The reaction O-GaMe2* + iPrOH → O-GaMe(OiPr)* + CH4 (co-reactant's ligand exchange; following O-H* + GaMe3 → O-GaMe2* + CH4; the grafted Ga is bonded to one O and one OH of the surface) on α-cristobalite SiO2(101) with 4.9 single silanols per nm² (1.63 nm² cell) was studied in r²SCAN+rVV10, where its calculated E_LUMO − E_HOMO of the thin slab before the step (surface states counted) equals 5.27 eV, its calculated thin-slab band gap including surface states at the transition state equals 6.05 eV and its calculated final-state band gap Eg of the thin slab (with surface states, without any gas-phase product) equals 5.67 eV.